First-principles data

At the PBEsol on r2SCAN+rVV10 geometries level, a free-standing TiO2(001) thin film (rutile, P42/mnm, 7 cation layers) (clean slab) (remark: not checked against measurements; these methods wrongly put other TiO2 phases below rutile) shows a relative energy with respect to the bulk rutile phase (P42/mnm) of 582.1 meV per cation.